First-principles data

* CaTi2InGa3 (Fmm2): DFT-r2SCAN average distance between In and its 11 nearest neighbours 2.971 Å